First-principles data

Task: estimate the rigid-ion Morse (force field) result for zirconium germanate [P4/nbm].
Answer: lowest ω_opt(Γ) (< 0 if imaginary) 145.6 cm⁻¹

Task: estimate the MACE-MPA-0+D3(BJ) (machine-learned potential) result for ordered Ba0.5Sr0.5As2O6 [P2/m].
Answer: lowest ω_opt(Γ) (< 0 if imaginary) 65.57 cm⁻¹

Q: What does r²SCAN give for ordered Si0.625Ge0.375 [P-43m]?
A: The lowest ω_opt(Γ) (< 0 if imaginary) is 108.0 cm⁻¹.

Q: What does PBE give for C [Fd-3m] (-2% uniaxial strain along [001])?
A: The lowest ω_opt(Γ) (< 0 if imaginary) is 1308 cm⁻¹.

Task: estimate the PBEsol result for ordered Sn0.25Si0.75 [P-3m1] (-1.5% (10-10) biaxial strain, out-of-plane dimension fixed).
Answer: lowest ω_opt(Γ) (< 0 if imaginary) 44.71 cm⁻¹

Task: estimate the MACE-MPA-0+D3(BJ) (machine-learned potential) result for Ba2O9Sn3Sr [Cmmm].
Answer: lowest ω_opt(Γ) (< 0 if imaginary) 44.93 cm⁻¹

Task: estimate the Stillinger-Weber (force field) result for CdHgSSe [P3m1] (+1.6% uniaxial strain along [0001]).
Answer: lowest ω_opt(Γ) (< 0 if imaginary) 64.46 cm⁻¹

Q: What does LDA give for potassium monoxide [Fm-3m]?
A: The lowest ω_opt(Γ) (< 0 if imaginary) is 164.2 cm⁻¹ and the mean high-frequency relative permittivity is 3.229.

Task: estimate the PBE result for B4NP3 [Pmm2].
Answer: lowest ω_opt(Γ) (< 0 if imaginary) 265.2 cm⁻¹

Q: What does PBEsol give for HgPbSeTe [R3m]?
A: The lowest ω_opt(Γ) (< 0 if imaginary) is 13.33 cm⁻¹.

Q: What does PBE give for willemite-II Si3N4 [I-43d] (at 10 GPa)?
A: The lowest ω_opt(Γ) (< 0 if imaginary) is 274.7 cm⁻¹ and the mean high-frequency relative permittivity is 4.626.
When Si3N4 (amorphous) at ambient pressure is measured, the electronic permittivity is 4.2.

Task: estimate the MACE-MPA-0 (machine-learned potential) result for Ta2MoWSi8 [C222].
Answer: lowest ω_opt(Γ) (< 0 if imaginary) 95.20 cm⁻¹